Computed values

r²SCAN+rVV10 with HSE06 band edges predicts that trigonal lanthanum oxysulfide (01-11) covered by tetragonal iron platinum (001) (remark: this method failed a lab check: a barrier's change between two metals on one substrate) has an n-type Schottky barrier height of 1.00 eV and a p-type Schottky barrier height of 3.08 eV.
r²SCAN with HSE06 band edges predicts that the YZn/3C-SiC(110) interface (remark: this method failed its lab check) has an n-type Schottky barrier height of 0.46 eV and a p-type Schottky barrier height of 1.76 eV.
r²SCAN with HSE06 band edges gives the ScNiGa2/diamond(100) interface (remark: this method failed its lab check) an n-type Schottky barrier height of 3.94 eV and a p-type Schottky barrier height of 1.36 eV.
r²SCAN with HSE06 band edges gives the platinum silicide/CdZnTe2(110) interface (remark: this method failed a lab check: a barrier's change between two contacts on one III–V crystal; this method failed a lab check: a barrier's change between two nitrides or other such compounds on Si or Ge) an n-type Schottky barrier height of 0.74 eV and a p-type Schottky barrier height of 0.73 eV.
r²SCAN+rVV10 with HSE06 band edges predicts that Cu(111) on ThO2(111) (fluorite structure) has an n-type Schottky barrier height of 2.42 eV.
r²SCAN+rVV10 with HSE06 band edges gives palladium(111) in contact with anatase-type titanium dioxide (101) an n-type Schottky barrier height of 0.45 eV. In the lab, Pd on TiO2 shows a Schottky barrier for electrons of 0.67 eV (initial value in air, before hydrogen exposure).
r²SCAN+rVV10 with HSE06 band edges gives Pnma Ni2Si(100) on Fm-3m CaF2(111) (remark: this method failed a lab check: a barrier's change between two metals on one substrate) an n-type Schottky barrier height of 3.09 eV and a p-type Schottky barrier height of 6.40 eV.
r²SCAN+rVV10 with HSE06 band edges gives monolayer ZrSe3 on Al(100) (remark: the sheet didn't stay whole; this method failed a lab check: a barrier's change between two contacts, against spectra) an n-type Schottky barrier height of 0.175 eV and a p-type Schottky barrier height of 1.049 eV.
r²SCAN with HSE06 band edges gives the La2Sn5/3C-SiC(100) interface (remark: this method failed its lab check) an n-type Schottky barrier height of 0.39 eV and a p-type Schottky barrier height of 1.83 eV.
r²SCAN with HSE06 band edges gives VPd3 on O-terminated diamond(110) (remark: this method failed its lab check) an n-type Schottky barrier height of 3.39 eV and a p-type Schottky barrier height of 1.91 eV.
r²SCAN with hybrid band edges predicts that the amorphous Si0.9Y0.1O1.67N0.19–3C-SiC interface (remark: a learned potential made the glass; this method failed its lab check) has a conduction band offset (Si0.9Y0.1O1.67N0.19 relative to 3C-SiC) of 3.096 eV and a valence band offset (hole barrier) of 2.561 eV.
r²SCAN+rVV10 with HSE06 band edges gives 6H silicon carbide (10-10) covered by bcc chromium(100) (remark: this method failed a lab check: a barrier's change between two metals on one substrate) an n-type Schottky barrier height of 1.51 eV and a p-type Schottky barrier height of 1.40 eV.
r²SCAN+rVV10 with HSE06 band edges gives lead(111) in contact with magnesium oxide (110) an n-type Schottky barrier height of 2.99 eV.
r²SCAN with HSE06 band edges predicts that the platinum monogermanide/4H-SiC(0001) interface (remark: this method failed its lab check) has an n-type Schottky barrier height of 1.70 eV and a p-type Schottky barrier height of 1.44 eV.
r²SCAN+rVV10 with HSE06 band edges predicts that cubic calcium oxide (100) covered by MgCu2-type YPt2(100) (remark: this method failed a lab check: a barrier's change between two metals on one substrate) has an n-type Schottky barrier height of 2.05 eV and a p-type Schottky barrier height of 3.27 eV.
r²SCAN with HSE06 band edges gives the HfW2/AlGaN2(10-10) interface (remark: this method failed its lab check) an n-type Schottky barrier height of 1.64 eV and a p-type Schottky barrier height of 2.55 eV.
r²SCAN with hybrid band edges gives amorphous Zr0.8Ho0.2O1.9 on 4H-SiC (remark: a learned potential made the glass; this method failed a lab check: barrier for electrons; 4f levels left out) a conduction band offset (Zr0.8Ho0.2O1.9 relative to 4H-SiC) of 0.345 eV.
r2SCAN gives the TiSi(111)/Si(001) interface (remark: an idealized interface; this method failed its lab check) a barrier height for electrons (ΦB,n) of 0.38 eV and a hole barrier height of 0.40 eV.
r²SCAN+rVV10 with HSE06 band edges gives anosovite-type tantalum(V) nitride (001) covered by tetragonal CoPt(100) (remark: this method failed a lab check: a barrier's change between two metals on one substrate) an n-type Schottky barrier height of 0.46 eV and a p-type Schottky barrier height of 1.78 eV.
r²SCAN with HSE06 band edges predicts that the La3In/c-BN(001) interface (remark: this method failed its lab check) has an n-type Schottky barrier height of 4.43 eV and a p-type Schottky barrier height of 1.35 eV.
r²SCAN+rVV10 with HSE06 band edges predicts that cubic copper niobium sulfide (110) covered by H-phase Ti2AlN(0001) (remark: this method failed a lab check: a barrier's change between two metals on one substrate) has an n-type Schottky barrier height of 0.62 eV and a p-type Schottky barrier height of 1.96 eV.
r²SCAN with HSE06 band edges predicts that Ni on InGaP2(110) (remark: this method failed a lab check: a barrier's change between two contacts on one III–V crystal; this method failed a lab check: a barrier's change between two nitrides or other such compounds on Si or Ge) has an n-type Schottky barrier height of 0.97 eV and a p-type Schottky barrier height of 0.76 eV.
r²SCAN+rVV10 with HSE06 band edges predicts that zircon-type hafnium silicate (100) covered by monoclinic Ni3Sn4(20-1) (remark: this method failed a lab check: a barrier's change between two metals on one substrate) has an n-type Schottky barrier height of 2.54 eV and a p-type Schottky barrier height of 4.75 eV.
r²SCAN with HSE06 band edges gives ZrB2 on CdTe(110) (remark: this method failed a lab check: a barrier's change between two contacts on one III–V crystal; this method failed a lab check: a barrier's change between two nitrides or other such compounds on Si or Ge) an n-type Schottky barrier height of -0.21 eV and a p-type Schottky barrier height of 1.45 eV.
r²SCAN with HSE06 band edges gives the TiCu/N-terminated diamond(100) interface (remark: this method failed its lab check) an n-type Schottky barrier height of 3.75 eV and a p-type Schottky barrier height of 1.54 eV.
r²SCAN with HSE06 band edges predicts that CoSi on GaN(10-10) (remark: this method failed its lab check) has an n-type Schottky barrier height of 1.13 eV and a p-type Schottky barrier height of 2.02 eV.
r²SCAN with HSE06 band edges gives the chromium monoboride/In2AsP(001) interface (remark: this method failed its lab check) an n-type Schottky barrier height of 0.00 eV and a p-type Schottky barrier height of 0.75 eV.
r²SCAN+rVV10 with HSE06 band edges gives orthorhombic CaNb2O4(010) covered by hexagonal SrAg5(0001) (remark: this method failed a lab check: a barrier's change between two metals on one substrate) an n-type Schottky barrier height of 2.07 eV and a p-type Schottky barrier height of 0.02 eV.
r²SCAN+rVV10 with HSE06 band edges predicts that Pm-3m ScPd3(110) on P-4m2 Si3Ge(112) [diamond structure (110)] (remark: this method failed a lab check: a barrier's change between two metals on one substrate) has an n-type Schottky barrier height of 0.63 eV and a p-type Schottky barrier height of 0.20 eV.
r²SCAN with HSE06 band edges predicts that the tungsten mononitride/α-Ga2O3(0001) interface (remark: this method failed its lab check) has an n-type Schottky barrier height of 1.24 eV and a p-type Schottky barrier height of 3.38 eV.
r²SCAN+rVV10 with HSE06 band edges predicts that orthorhombic bismuth niobate (100) covered by orthorhombic Ru5Si3(010) (remark: this method failed a lab check: a barrier's change between two metals on one substrate) has an n-type Schottky barrier height of 0.93 eV and a p-type Schottky barrier height of 3.22 eV.
r²SCAN with HSE06 band edges predicts that the Pd2B/gallium nitride (10-10) interface (remark: this method failed its lab check) has an n-type Schottky barrier height of 0.75 eV and a p-type Schottky barrier height of 2.41 eV.